At the r2SCAN ΔSCF level, a Ti atom (bonded to 2 O at 1.95 to 2.00 Å and 4 N at 1.98 to 2.42 Å; 0.6 Å outside the electrode's outer plane) in a stack of TiN(001)/a-HfO2/TiN(001) (+5.2 O/nm²) (remark: atoms' shifts narrowly missed their lab check; one small model of the interface; the stack has a lower, rebuilt form) shows a Ti 2p3/2 BE (vs. EF, calibrated to one measured line) of 456.26 eV and a Ti 2p core-level shift relative to the mean binding energy inside the electrode of 1.20 eV.
According to r2SCAN ΔSCF on r2SCAN+rVV10 geometries, a surface Ti atom (bonded to 5 N, and to N of the adsorbate; 0.2 Å below the adsorbate-free surface's top heavy atom) beside reacted trisilylamine (rearranged) on bare TiN(100) (coverage 0.86 per nm²) (remark: its lab check passed, but had no case like this; its calibration, in a metal, may not carry over; other products may be lower) has a Ti 2p3/2 BE (vs. EF, one-point calibration to experiment) of 454.61 eV.
According to r2SCAN ΔSCF on r2SCAN+rVV10 geometries, the bare (101) surface of anatase TiO2 (remark: its calibration, in a metal, may not carry over) has a Ti 2p3/2 core-level binding energy of an interior atom about 6 Å below the surface (relative to vacuum, calibrated against one experimental peak) of 463.40 eV.
At the RPBE ΔSCF on r2SCAN+rVV10 geometries level, a surface Ti atom (bonded to H and 7 Si, and to C and Al of the adsorbate; 0.1 Å above the adsorbate-free surface's top heavy atom) beside intact adsorbed AlMe2(OiPr) on pristine (001) facet of C54-type TiSi2 (surface concentration Γ = 0.64 nm⁻²) (remark: its lab check passed, but had no case like this; the thin slab distorts; the surface is metastable, as it has a lower form; its calibration, in a metal, may not carry over; a bond of the surface opens) shows a Ti 2p3/2 BE (vs. EF, one-point calibration to experiment) of 453.90 eV.
According to LAK ΔSCF on r2SCAN geometries, a Ti atom (bonded to 2 O at 1.92 to 2.60 Å and 3 N at 2.03 to 2.04 Å; in the electrode's outer plane that the polarization points away from) in a stack of orthorhombic Hf0.5Zr0.5O2 between TiN(111) electrodes with 5.6 more O per nm² (remark: atoms' shifts narrowly missed their lab check; one small model of the interface; the oxide has a head-to-head domain wall) has a Ti 2p3/2 BE (vs. EF, calibrated to one measured line) of 454.71 eV and a Ti 2p core-level shift relative to the mean binding energy inside the electrode of -0.31 eV.
At the LAK ΔSCF on r2SCAN geometries level, a Ti atom (bonded to 5 N at 1.94 to 2.13 Å; in the electrode's outer plane) in a stack of TiN(001)/a-Ta2O5/TiN(001) (+5.2 O/nm²) (remark: atoms' shifts narrowly missed their lab check; one small model of the interface) shows a Ti 2p3/2 BE (vs. EF, calibrated to one measured line) of 455.34 eV and a Ti 2p core-level shift relative to the mean binding energy inside the electrode of 0.42 eV.
At the PBEsol ΔSCF on r2SCAN geometries level, a Ti atom (bonded to 5 N at 1.98 to 2.12 Å; in the electrode's outer plane against the amorphous SiO2) in a stack of amorphous HfO2 and amorphous SiO2 between TiN(001) electrodes with 1.7 more O per nm² (remark: atoms' shifts narrowly missed their lab check; one small model of the interface) shows a Ti 2p3/2 BE (vs. EF, calibrated to one measured line) of 455.69 eV, a Ti 2p core-level shift relative to the mean binding energy inside the electrode of 0.12 eV, an initial-state shift ΔEB of the Ti 2p level relative to its mean in the interior of the electrode of 0.12 eV and a final-state effect on the titanium 2p binding energy relative to the average inside the electrode of 0.00 eV.